{"compound": "GaN(10-10) fully covered with Ga–NH2 and N–H groups (one adsorbate per top-layer Ga or N)", "system": "band of the wag of NH2 bonded to Ga (mixed with the rock of NH2 bonded to Ga; 6 modes per cell), 1.0 nm² cell", "method": "r2SCAN+rVV10", "intensity-weighted average harmonic wavenumber [cm-1]": 698, "harmonic wavenumber after deuteration (H → D) [cm-1]": 529}
{"compound": "the gas-phase reaction SeMe(vinyl) → SeMe + vinyl", "method": "a collision-limit estimate on ωB97M-V//PBE0-D3(BJ)", "remark": "not checked against measurements", "log10 of an upper bound on the high-pressure rate constant in s⁻¹ at 200 °C": -14.6, "log10 of an upper bound on the high-pressure rate constant in s⁻¹ at 300 °C": -8.8, "log10 of an upper bound on the high-pressure rate constant in s⁻¹ at 400 °C": -4.8}
{"compound": "Mo", "space_group": "Im-3m", "system": "Ge on Mo's site", "method": "r²SCAN", "remark": "the same calculation in PBEsol missed its lab check", "triply degenerate eigenvalue of the elastic dipole tensor (> 0 for dilatation of the crystal) [eV]": -2.8}
{"compound": "Cp adsorbed on Si-terminated TiSi(210) (axes b < c < a)", "method": "r2SCAN+rVV10//rev-vdW-DF2", "remark": "the same calculation in rev-vdW-DF2 missed its lab check", "formation energy relative to CH4(g) and H2(g) [eV]": 5.38}
{"compound": "InGaZnO4 (amorphous, low density, 5.24 g/cm³)", "system": "Ga atom (bonded to 5 O at 1.84 to 2.29 Å), defect-free, quenched sample 3", "method": "HSE06 on r2SCAN geometries", "remark": "such values missed their lab check; a learned potential made the glass", "⁷¹Ga QCC (C_Q) [MHz]": -8.8}
{"compound": "aqueous oxidation of the Si-Si bond of SiH2(OH)-SiH2PH2 (a cluster model of phosphorus-doped silicon) by peracetic acid", "system": "3 further explicit waters, etchant at 1 mol/L, multistep oxidation", "method": "PBE0-D3(BJ)/SMD//B3LYP-D4", "remark": "this method missed its lab check; in ωB97M-V/SMD it lies below a neighboring minimum, so is no barrier from that side", "relative Gibbs free energy of TS1 (Si-O bond forming and 2 H transfers, 25 °C, separated reactants set to zero) [kJ/mol]": 68.6}
{"compound": "amorphous In-Ga-Zn-O (In:Ga:Zn = 3:1:2)", "system": "O atom (bonded to 2 Ga and 1 Zn; 2.26 Å from the defect) at interstitial H (charge +1; as a hydroxyl; nearest metals Zn at 2.4 Å, In at 2.5 Å, Ga at 2.6 Å, Ga at 2.9 Å and In at 2.9 Å)", "method": "r²SCAN", "remark": "such values missed their lab check; a learned potential made the glass; includes a lasting rearrangement of the glass", "¹⁷O QCC (C_Q) [MHz]": 5.26, "electric field gradient asymmetry parameter": 0.11}
{"compound": "O vacancy in amorphous In–Ga–Zn–O with a cation ratio In:Ga:Zn of 1:3:6", "system": "154-atom sample no. 5", "method": "DD-PBE0 + transition-state theory with r2SCAN prefactors", "remark": "a learned potential made the glass; not checked against measurements", "common logarithm of the defect's effective diffusion coefficient in cm² s⁻¹, 100 °C, EF = EC, trapping at charge 0 included": -36.4, "common logarithm of the defect's effective diffusion coefficient in cm² s⁻¹, 200 °C, EF = EC, trapping at charge 0 included": -29.0, "common logarithm of the defect's effective diffusion coefficient in cm² s⁻¹, 300 °C, EF = EC, trapping at charge 0 included": -24.1, "common logarithm of the defect's effective diffusion coefficient in cm² s⁻¹, 400 °C, EF = EC, trapping at charge 0 included": -20.6}
{"compound": "surface reaction SiHI2* → SiHI* + I* on the Si-terminated MnP-type RhSi(011) surface (axes b < a < c)", "method": "optB88-vdW//rev-vdW-DF2", "remark": "not checked against measurements", "reaction energy relative to isolated adsorbed species, without coadsorbate interactions [eV]": -0.30}
{"compound": "SiCl3F* dissociation to SiCl2F* + Cl* over the hexagonal MoSi2(10-11) surface with Si termination", "method": "optB88-vdW//rev-vdW-DF2", "remark": "not checked against measurements", "reaction energy relative to isolated adsorbed species, without coadsorbate interactions [eV]": -0.77}
{"compound": "gallium zinc oxide (amorphous, 1 Ga per 1 Zn)", "system": "O atom (neighbours Ga at 1.90 Å (which has 4 O), Ga at 1.91 Å (3 O), Zn at 2.04 Å (4 O), Zn at 2.30 Å (5 O); 2.41 Å from the defect) at an O vacancy (charge +1; the missing O was bonded to 2 Ga and 1 Zn; nearest metals Ga at 1.6 Å, Zn at 2.6 Å, Ga at 2.7 Å, Ga at 3.1 Å and Zn at 3.2 Å)", "method": "HSE06 on r2SCAN geometries", "remark": "not checked against measurements; a learned potential made the glass; this form is never the stable one in HSE06", "isotropic component of the ¹⁷O hyperfine tensor [MHz]": -102, "¹⁷O hyperfine tensor eigenvalue closest to zero [MHz]": -91.0, "oxygen-17 principal hyperfine parameter A of intermediate magnitude [MHz]": -92.0, "principal ¹⁷O hyperfine coupling constant of largest magnitude [MHz]": -123}
{"compound": "4H-SiC (P63mc) with P on 2.78% of the C sites (1.3×10²¹ cm⁻³)", "system": "periodic array of neutral dopants, site beside 4 Si (hexagonal), at the undoped r2SCAN lattice, site symmetry 3m, no spin-orbit coupling", "method": "LAK on r2SCAN geometries", "remark": "the same calculation in HSE06 missed its lab check; another form is close in energy, and other methods may prefer it", "m*_opt ∥ c (undoped host, rigid bands, same n) [m0]": 0.707, "m*_opt ⊥ c (undoped host, rigid bands, same n) [m0]": 0.387}